{"formula": "tetragonal CaRhSb2", "sg": "P4/nmm", "case": "(100) surface plane, 6.5 Å thick film", "xc": "vdW-DF3-opt1", "work function φ [eV]": 4.29}
{"formula": "tetragonal Y2CoAl", "sg": "P4/mmm", "case": "(110) surface plane, 4.8 Å thick film", "xc": "PBEsol+SOC", "work function φ [eV]": 2.96}